{"compound": "GaAlP2", "space_group": "P-4m2", "method": "a fit to the RPA's screening (on r2SCAN's bands)", "inverse screening length μ [Å⁻¹]": 1.23}
{"compound": "CsCuO", "space_group": "Cmcm", "method": "r2SCAN+rVV10", "rigidity modulus [GPa]": 8, "tensile modulus [GPa]": 21}